- Ti₄VPd₃ (space group P4/mmm): r²SCAN minimum titanium–vanadium bond distance d_min 2.65 Å, minimum titanium–palladium bond distance d_min 2.72 Å
- BaHfOS₂ (space group P4/mmm): r²SCAN average Bader volume per Ba atom 25.2 Å^3, average Bader volume per Hf atom 11.4 Å^3, average Bader volume per O atom 15.8 Å^3, average Bader volume per S atom 27.2 Å^3
- EuBiVO₅ (space group P1̄): r²SCAN ρ × λ (worst axis) 485 ×10⁻¹⁶ Ω m², charge-current spin polarization Pj 100 %
- Ba₂AgF₈ (space group Immm): r²SCAN stiffness coefficient c44 34.0 GPa, stiffness coefficient c55 22.0 GPa, stiffness coefficient c66 19.1 GPa
- Tl₂UPuBr₈ (space group P2/m): HSE maximum absolute site-projected moment within Pu spheres 4.79 Bohr magnetons, maximum absolute site-projected moment within U spheres 2.76 Bohr magnetons
- AgSn₂TeS₃ (space group R3̄m): r²SCAN+rVV10 conduction-band effective mass parallel to the ab plane 0.57 mₑ, effective mass of electrons along the crystallographic c axis 0.60 mₑ
- ZnMnAl₄Se₈ (space group P4̄): r²SCAN+rVV10 shifted to the HSE06 gap refractive index perpendicular to the c axis at 589 nm 2.47, index of refraction for c-polarized light (589 nm) 2.46
- Ba₅Cu₂ (space group C2/c): r²SCAN electronic density of states at the Fermi level N(EF) 0.97 per eV per atom
- TaNb₃(PO₄)₆ (space group R3): r²SCAN magnetic polarization J 0.048 T
- Na₂ScCrF₈ (space group Cmmm): r²SCAN+U calculated Eg (direct) 3.62 eV
- NiPdS2 (space group P-4m2): r²SCAN orbital-resolved DOS at EF for Ni 3d (eV⁻¹ per Ni atom) 0.31, orbital-resolved DOS at EF for Pd 4d (eV⁻¹ per Pd atom) 0.077, orbital-resolved DOS at EF for S 3p (eV⁻¹ per S atom) 0.030
- TiTa₂Al (space group P4/mmm): r²SCAN CIELAB lightness L* 79, redness (a*) 5, b* (CIELAB color) 2, CIE 1976 a,b chroma 5